DFT results

According to r2SCAN on r2SCAN+rVV10 geometries, intact adsorbed 1,3-dimethylimidazol-2-ylidene on clean TiN(100) (surface coverage 0.86 nm⁻²) has a work function (WF) of the surface with the adsorbed species of 1.63 eV.
At the r2SCAN on r2SCAN+rVV10 geometries level, intact adsorbed Co(CO)3(NO) on bare CoSi2(111) slab whose topmost trilayer is Si–Co–Si (surface coverage 0.91 nm⁻²) (remark: at best metastable, as a reacted form is lower) shows a work function (WF) of the surface with the adsorbed species of 5.26 eV.
According to r2SCAN on r2SCAN+rVV10 geometries, reacted HCHO (turned into CH3O (with H from the slab, on Ru)) on 1 ML H(fcc)/Ru(0001) (surface coverage 0.99 nm⁻²) (remark: other products may be lower) has a work function (WF) of the surface with the adsorbed species of 4.42 eV.
According to r2SCAN on r2SCAN+rVV10 geometries, reacted SiMe2(NMe2)2 (split into C5H15N2Si (on W) and CH3 (on W)) on clean W(110) surface (surface coverage 0.88 nm⁻²) (remark: other products may be lower) has a work function (WF) of the surface with the adsorbed species of 3.61 eV.
At the r2SCAN on r2SCAN+rVV10 geometries level, intact adsorbed GaEt3 on bare (010) surface of NiSi (space group Pnma, b < a and b < c) (surface coverage 0.89 nm⁻²) (remark: the thin slab distorts; the surface is metastable, as it has a lower form; partly dissociated, with a bond stretched by over 18%; at best metastable, as a reacted form is lower) shows a work function (WF) of the surface with the adsorbed species of 4.33 eV.
At the r2SCAN on r2SCAN+rVV10 geometries level, the adsorbed product of the step SiH2Cl* → SiH2* + Cl* (earlier: SiH2Cl2 dissociates at its bond to Cl) on clean Mo(110) surface (surface coverage 0.89 nm⁻²) (remark: the product may have lower forms) shows a work function (WF) of the surface with the adsorbed species of 4.50 eV.
At the r2SCAN on r2SCAN+rVV10 geometries level, reacted ZrCp(NMe2)3 (split into C9H17N2Zr (on Ir) and C2H6N (on Ir)) on bare Ir(111) (coverage 0.98 per nm²) (remark: other products may be lower) shows a work function (WF) of the surface with the adsorbed species of 3.47 eV.
At the r2SCAN on r2SCAN+rVV10 geometries level, reacted HI (split into I (on Al and Ni) and H (on Ni)) on bare NiAl(110) (coverage 1.08 per nm²) (remark: other products may be lower) shows a work function (WF) of the surface with the adsorbed species of 4.53 eV.
At the r2SCAN on r2SCAN+rVV10 geometries level, reacted Sn(NMe2)4 (split into C6H18N3Sn (on Rh) and C2H6N (on Rh)) on clean Rh(111) surface (surface coverage 1.01 nm⁻²) (remark: other products may be lower) shows a work function (WF) of the surface with the adsorbed species of 3.36 eV.
According to r2SCAN on r2SCAN+rVV10 geometries, intact adsorbed pyridine on adsorbate-free cubic-phase TaN(100) with structural distortion (surface coverage 0.65 nm⁻²) (remark: the thin slab distorts; the surface is metastable, as it has a lower form) has a work function (WF) of the surface with the adsorbed species of 3.26 eV.
At the r2SCAN on r2SCAN+rVV10 geometries level, intact adsorbed SiH4 on bare C54-TiSi2(001) (coverage 0.64 per nm²) (remark: the thin slab distorts; the surface is metastable, as it has a lower form) shows a work function (WF) of the surface with the adsorbed species of 4.11 eV.
According to r2SCAN on r2SCAN+rVV10 geometries, reacted HBr (split into Br (on Co) and H (on Co)) on bare Co(0001) (coverage 1.19 per nm²) (remark: other products may be lower) has a work function (WF) of the surface with the adsorbed species of 4.91 eV.
According to r2SCAN on r2SCAN+rVV10 geometries, reacted SOCl2 (split into OS (on Cu) and 2 × Cl (on Cu)) on clean Cu(111) surface (surface coverage 1.14 nm⁻²) (remark: other products may be lower) has a work function (WF) of the surface with the adsorbed species of 5.40 eV.
According to r2SCAN on r2SCAN+rVV10 geometries, reacted SiH2I2 (split into SiH (on Ru), H (on Ru), I (on Ru) and I (on Al and Ru)) on clean RuAl(110) (surface coverage 1.00 nm⁻²) (remark: other products may be lower) has a work function (WF) of the surface with the adsorbed species of 4.58 eV.